{"compound": "Y6ZnTe2", "space_group": "P-62m", "system": "Se substituting for Te, 1 in 6", "method": "r2SCAN+SOC", "remark": "doubtful: it includes the strain energy of another functional's geometry", "substitution energy E_sub [eV]": -0.16}